First-principles data

Calculations on a vanadium-for-gallium substitution in beta-Ga₂O₃ (C2/m, #12) (Ga site with 6 O ligands, mean bond length 2.00 Å, net spin moment 0 μB when the charge is +2 and 1 μB when it is +1, metastable geometry at charge +2) with HSE06 (remark: the host also self-traps holes; such energies were too low in their lab check) yield a vertical photoionization energy (hole release from charge +2) of 2.27 eV.
With r²SCAN, we obtain for a F_O center in ordered Hf₀.₅Zr₀.₅O₂ (Pc, #7) (O site, 1 Hf + 2 Zr neighbours at a mean 2.11 Å, net moment 0 μB at charge +1 and 1 μB at charge 0, metastable form at charge +1) (remark: such energies were too low in their lab check) a vertical photoionization energy (electron release from charge 0) of 0.81 eV.
Calculations on Sr on Zr's site in monoclinic ZrO2 (P21/c) (net spin 1 μB at charge +1 and 0 μB at charge 0) with r²SCAN (remark: the same atoms are lower as another defect; the host also self-traps holes; such energies were too low in their lab check) yield a vertical photoionization energy (hole release from charge +1) of 1.34 eV.
Calculations on Ba on Hf's site next to a vacancy of O in monoclinic HfO2 (P21/c) (on the O site with 3 Hf neighbours at a mean 2.08 Å, net spin 0 μB at charge +2 and 1 μB at charge +1) with DD-r²SCAN (remark: one charge is never the lowest (negative U); the host also self-traps holes; such values missed their lab check) yield a vertical photoionization energy (hole release from charge +2) of 6.00 eV.